YAlO3 in No. 12 by PBE → average nearest-neighbor distance at the 4-coordinate Y site 2.225 angstrom